Calculated properties

4H-SiC, Y replacing Si, polytype 4H, cubic (k) Si lattice site, charge state q = -1
functional: HSE06 (partly with r2SCAN force constants) + T-matrix
remark: not checked against measurements; the defect's scattering is probably a little low; a charged defect's resonance can depend on the cell's size; from a small supercell, whose images affect the defect strongly
lowest phonon scattering resonance frequency (sharp or broad) from phase-shift analysis: 3.8 THz

cubic diamond (C), B interstitial defect, net charge +1 e
functional: PBEsol (partly with r2SCAN force constants) + T-matrix
remark: not checked against measurements; from a small supercell, whose images affect the defect strongly
lowest phonon scattering resonance frequency (sharp or broad) from phase-shift analysis: 8.1 THz

GaInZnO4 in R3m, Sb replacing Ga, ordered model, charge q = 0
functional: PBEsol (partly with r2SCAN force constants) + T-matrix
remark: not checked against measurements; the real, disordered material conducts heat much less well
lowest phonon scattering resonance frequency (sharp or broad) from phase-shift analysis: 1.5 THz